DFT results

- CsCdThPSe2 [Cmcm, #63]: r2SCAN+rVV10 enthalpy of formation -1.38 eV per atom
- vysotskite (PdS) [P42/m, #84]: r2SCANh enthalpy of formation -0.52 eV per atom [experiment: formation enthalpy = -75 kJ/mol]
- NbS3 [P21/m, #11]: r2SCAN+rVV10 enthalpy of formation -0.92 eV per atom
- Sc2Ti2C3 [C2/m, #12]: r2SCAN enthalpy of formation -0.76 eV per atom
- Na2BiCu4O8 [P2/c, #13]: r2SCAN enthalpy of formation -1.01 eV per atom
- HfTiN [Pmn21, #31]: r2SCAN enthalpy of formation -1.36 eV per atom
- Ba2HfS5 [P2, #3]: r2SCAN enthalpy of formation -1.91 eV per atom
- Li3In7P8 [I-4m2, #119]: r2SCAN+rVV10 enthalpy of formation -0.41 eV per atom
- NbGaAl2 [I-4m2]: r2SCAN enthalpy of formation -0.44 eV per atom
- Ba2MgMoO6 [Fm-3m, #225]: r2SCAN enthalpy of formation -2.89 eV per atom
- CsKAgNbS4 [C2/c, #15], non-spin-polarized: r2SCAN+rVV10 enthalpy of formation -1.20 eV per atom
- W7Se22 [P1]: r2SCAN+rVV10 enthalpy of formation -0.41 eV per atom
- Cu4Mg4NiO9 [C2/m, #12]: HSE06 enthalpy of formation -1.70 eV per atom
- Nb4AsSe [Pmma, #51]: r2SCAN+rVV10 enthalpy of formation -0.55 eV per atom
- KCuSnTe2 [Pnma, #62]: r2SCAN enthalpy of formation -0.51 eV per atom
- CsSi3BP4 [P21/m]: vdW-DF-cx enthalpy of formation -0.26 eV per atom
- 6H-BN: r2SCAN+rVV10 enthalpy of formation -1.38 eV per atom [experiment: BN (hexagonal, P63/mmc): formation enthalpy = -252.5 kJ/mol, or -1.308 eV/atom (298 K)]
- PbMg3Ti4O12 [Im-3]: r2SCAN enthalpy of formation -2.98 eV per atom
- Ti3NbGaGe7 [C2, #5]: r2SCAN enthalpy of formation -0.38 eV per atom
- Ge3B7As3N7 [P-3, #147]: r2SCAN enthalpy of formation -0.98 eV per atom
- Y4Ge3Si [Pmm2, #25]: r2SCAN enthalpy of formation -0.95 eV per atom
- ScTc2 [Fd-3m]: r2SCAN enthalpy of formation -0.29 eV per atom
- GaAl(BO3)2 [R-3, #148]: r2SCAN enthalpy of formation -2.65 eV per atom
- LiSrMgGaSe4 [I-4]: r2SCAN enthalpy of formation -1.45 eV per atom